{"compound": "S2Ta", "system": "ultrathin sheet", "method": "rev-vdW-DF2", "density of states within about 0.2 eV of the Fermi level [states/eV per atom]": 0.751}
{"compound": "Al2O8SbV", "space_group": "P3m1", "system": "2:2 superlattice", "method": "DFT (PBE)", "volume [Å³ per atom]": 22.8}